CaMgSn2Te4 (space group No. 99) (temperature: 300, bands: hse06, carriers: holes, doping: 19) was studied in strained cells' levels (r2SCAN, without spin-orbit coupling), where its deformation potential E_def of the valence band equals 3.7 eV.
HfBr2 (space group No. 194) (temperature: 600, bands: hse06, carriers: holes, doping: 19) was studied in strained cells' levels (r2SCAN, without spin-orbit coupling), where its deformation potential E_def of the valence band equals 1.2 eV.
Within strained cells' levels (r2SCAN, without spin-orbit coupling), YInSe2 (space group No. 166) (temperature: 600, bands: hse06, carriers: holes, doping: 19) is found to have a deformation potential E_def of the valence band of 4.1 eV.
BaNb2Te4 (space group No. 57) (temperature: 600, bands: hse06, carriers: holes, doping: 19) was studied in strained cells' levels (r2SCAN, without spin-orbit coupling), where its deformation potential E_def of the valence band equals 1.5 eV.
Y3Au3BiSb3 (space group No. 161) (temperature: 300, bands: hse06, carriers: holes, doping: 19) was studied in strained cells' levels (r2SCAN, without spin-orbit coupling), where its deformation potential E_def of the valence band equals 1.4 eV.
Within strained cells' levels (r2SCAN, without spin-orbit coupling), Mg3Cd5Se16 (space group No. 1) (temperature: 600, bands: hse06, carriers: holes, doping: 19) is found to have a deformation potential E_def of the valence band of 1.2 eV.
HgZn2Sb3 (space group No. 14) (temperature: 600, bands: hse06, carriers: holes, doping: 19) was studied in strained cells' levels (r2SCAN, without spin-orbit coupling), where its deformation potential E_def of the valence band equals 1.7 eV.
CdAs4 (space group No. 92) (temperature: 300, bands: hse06, carriers: holes, doping: 19) was studied in strained cells' levels (r2SCAN, without spin-orbit coupling), where its deformation potential E_def of the valence band equals 1.6 eV.
Zn2AuInTe4 (space group No. 121) (temperature: 600, bands: hse06, carriers: holes, doping: 19) was studied in strained cells' levels (r2SCAN, without spin-orbit coupling), where its deformation potential E_def of the valence band equals 2.3 eV.
Within strained cells' levels (r2SCAN, without spin-orbit coupling), MgGe3Te4 (space group Cm) (temperature: 600, bands: hse06, carriers: holes, doping: 19) is found to have a deformation potential E_def of the valence band of 3.8 eV.
PbZnTe2 (space group No. 160) (temperature: 600, bands: hse06, carriers: holes, doping: 19) was studied in strained cells' levels (r2SCAN, without spin-orbit coupling), where its deformation potential E_def of the valence band equals 2.3 eV.
HgZnTe2 (space group No. 33) was studied in strained cells' levels (r2SCAN, without spin-orbit coupling), where its deformation potential E_def of the valence band equals 2.6 eV.
Within strained cells' levels (r2SCAN, without spin-orbit coupling), Zn11SiSb10 (space group No. 1) (temperature: 600, bands: hse06, carriers: holes, doping: 19) is found to have a deformation potential E_def of the valence band of 1.5 eV.
Within strained cells' levels (r2SCAN, without spin-orbit coupling), LiGa6Si (space group No. 36) is found to have a deformation potential E_def of the valence band of 1.9 eV.
PdGeS (space group P213) (temperature: 600, bands: hse06, carriers: holes, doping: 19) was studied in strained cells' levels (r2SCAN, without spin-orbit coupling), where its deformation potential E_def of the valence band equals 2.1 eV.
Within strained cells' levels (r2SCAN, without spin-orbit coupling), RuP4 (space group No. 14) (temperature: 600, bands: hse06, carriers: holes, doping: 19) is found to have a deformation potential E_def of the valence band of 2.0 eV.
Within strained cells' levels (r2SCAN, without spin-orbit coupling), kesterite Ag2ZnSnTe4 (temperature: 900, bands: hse06, carriers: holes, doping: 19) is found to have a deformation potential E_def of the valence band of 3.0 eV.
Ag3TaTe4 (space group No. 215) (temperature: 600, bands: hse06, carriers: holes, doping: 19) was studied in strained cells' levels (r2SCAN, without spin-orbit coupling), where its deformation potential E_def of the valence band equals 1.2 eV.
rhombohedral SnTe (temperature: 300, bands: hse06, carriers: holes, doping: 19) was studied in strained cells' levels (r2SCAN, without spin-orbit coupling), where its deformation potential E_def of the valence band equals 4.5 eV.
Within strained cells' levels (r2SCAN, without spin-orbit coupling), BiSbTe3 (space group No. 160) (temperature: 600, bands: hse06, carriers: holes, doping: 19) is found to have a deformation potential E_def of the valence band of 4.6 eV.
Cu4MgNb2Te8 (space group No. 119) (temperature: 600, bands: hse06, carriers: holes, doping: 19) was studied in strained cells' levels (r2SCAN, without spin-orbit coupling), where its deformation potential E_def of the valence band equals 1.4 eV.
Tl3GeTe3 (space group No. 148) (temperature: 600, bands: hse06, carriers: holes, doping: 19) was studied in strained cells' levels (r2SCAN, without spin-orbit coupling), where its deformation potential E_def of the valence band equals 1.6 eV.
AgThNTe (space group No. 129) (temperature: 600, bands: hse06, carriers: holes, doping: 19) was studied in strained cells' levels (r2SCAN, without spin-orbit coupling), where its deformation potential E_def of the valence band equals 2.5 eV.
Within strained cells' levels (r2SCAN, without spin-orbit coupling), InS (space group No. 58) (temperature: 600, bands: hse06, carriers: holes, doping: 19) is found to have a deformation potential E_def of the valence band of 1.2 eV.